DFT results

compound	functional	remark	result
CdGeAs2(100) (I-42d)/ZnSnAs2(100) (I-42d) interface, lattice match 3	DFT-HSE06	not checked against measurements	barrier height for holes going from the film to the substrate -0.08 eV; barrier height for electrons going from the substrate to the film -0.29 eV
GaO2H(100) (Pnma)/Gd2O3(110) (Ia-3) interface	r²SCAN+rVV10 with HSE06 band edges	4f levels left out	barrier height for holes going from the film to the substrate -1.40 eV; barrier height for electrons going from the substrate to the film -1.26 eV
F-43m ZnSe(110) on P-4m2 AlInAs2(112) [zincblende (110)], fit 2	r²SCAN+rVV10 with HSE06 band edges	not checked against measurements	barrier height for holes going from the film to the substrate -0.79 eV; barrier height for electrons going from the substrate to the film 0.15 eV
BN(0001) (P6_3/mmc)/FeSi(110) (P2_13) interface	r²SCAN+rVV10 with HSE06 band edges	-	barrier height for holes going from the film to the substrate -1.30 eV; barrier height for electrons going from the substrate to the film 2.76 eV
CuInTe2(001) (I-42d)/AgLaOS(001) (P4/nmm) interface	r²SCAN+rVV10 with HSE06 band edges	-	barrier height for holes going from the film to the substrate 0.73 eV; barrier height for electrons going from the substrate to the film -0.83 eV
R-3m SrCN2(01-12) on F-43m AlAs(110)	r²SCAN+rVV10 with HSE06 band edges	-	barrier height for holes going from the film to the substrate -2.45 eV; barrier height for electrons going from the substrate to the film -0.03 eV
Sr2Sn(001) (Pnma)/Ca3WO6(001) (P2_1/c) interface	r²SCAN+rVV10 with HSE06 band edges	-	barrier height for holes going from the film to the substrate 4.15 eV; barrier height for electrons going from the substrate to the film 0.06 eV
AlAs(110) (F-43m)/InP(110) (F-43m) interface	r²SCAN+rVV10 with HSE06 band edges	-	barrier height for holes going from the film to the substrate -0.20 eV